Simulation summary

Task: estimate the r2SCAN+rVV10 result for the reaction Hf-O-H* + LaCp3 → Hf-O-La(C5H5)2* + CpH (next cycle's ligand exchange; following O-H* + HfCl4 → O-HfCl3* + HCl and then O-HfCl3* + H2O → O-HfCl2(OH)* + HCl and then O-HfCl2(OH)* + H2O → O-HfCl(OH)2* + HCl and then O-HfCl(OH)2* + H2O → O-Hf(OH)3* + HCl; the grafted Hf is bonded to one O and one OH of the surface) on α-cristobalite SiO2(101) with 4.9 single Si-OH groups per nm² (in-plane supercell area 1.63 nm²) (remark: this method missed its lab check on barriers).
Answer: forward reaction barrier from the adsorbed state 0.71 eV, TS energy vs. separated reactants -0.81 eV, reverse barrier height with respect to the products in their adsorbed state 0.55 eV and overall barrier height, largest energy difference between any state and a later, higher one, counting desorption 1.25 eV